compound, space group, functional, G [GPa], modulus of elasticity [GPa], Poisson's ratio ν, theoretical density [g/cm³], K [GPa], universal anisotropy index A^U
CuGa2Se4, P-42m, r²SCAN, 20.9, 54.7, 0.31, 5.26, 48.2, 1.1